Calculated properties

Q: What does ωB97X-D3(BJ) give for the transition state of the gas-phase protolysis ScCp3 + CH3OH → Sc(CH3O)Cp2 + CpH (singlet path)?
A: The interatomic distance R(Sc-C) of the cleaving bond is 2.71 angstrom, the Mayer bond order for the Sc-C bond being cleaved is 0.51, the interatomic distance R(H-O) of the cleaving bond is 1.32 angstrom, the Mayer bond order for the H-O bond being cleaved is 0.32, the Sc···O separation in the nascent bond is 2.05 angstrom and the forming-bond Sc-O Mayer BO is 0.57.

Task: estimate the ωB97X-D3(BJ) result for the product complex of the gas-phase protolysis ScCp2Cl + HI → ScCpClI + CpH (singlet).
Answer: r_Sc–C (bond cleaved in the reaction) 2.73 angstrom, Sc-C Mayer bond order (bond broken by the reaction) 0.68, r_H–I (bond cleaved in the reaction) 3.39 angstrom, H-I Mayer bond order (bond broken by the reaction) 0.00, Sc-I bond distance (bond that forms during the reaction) 2.71 angstrom and Mayer bond index of the Sc-I bond that the reaction creates 0.98